Computed values

* In2GaAlO6 (Cm), Cd substituting for In (4-fold site), 1 in 6: GGA-PBEsol total magnetic moment per cell 1 μB, maximum site-projected spin moment 0.183 μB
* PdNiGeSi (Pmc2$_1$): GGA-PBE a 3.467 Å, b lattice parameter 6.057 Å, c lattice constant 5.484 Å, volumetric mass density 7.665 g/cm³, average nearest-neighbour interatomic distance 2.375 Å, minimum atomic pair distance r$_{min}$ 2.357 Å
* InP, (110) film, about 8 Å thick, with Sb for the outermost P: GGA-PBEsol electron affinity 3.8 eV
* Rb$_2$Cs$_2$Se$_3$S$_3$ (Cm), (010) surface, thickness t = 11.9 Å: LDA (remark: doubtful: it includes the strain energy of another functional's geometry) E$_{surf}$ 0.3 J/m2